First-principles data

diamond cubic Si, gold-bismuth pair (Au<sub>Si</sub>–Bi<sub>Si</sub>), charge +1, spin 3/2, about C3v symmetry, nucleus: Au with 3 Si at 2.41 Å and 1 Bi at 2.75 Å, part of the defect and with the most spin by HSE06 (remark: transition-metal guests' couplings missed their lab check; the ground state is unsure; the orbital term is left out, and may be large) -> A<sub>iso</sub>(¹⁹⁷Au) 15.2 MHz, ¹⁹⁷Au hyperfine anisotropy parameter (A<sub>∥</sub> − a<sub>iso</sub>)/2 -4.57 MHz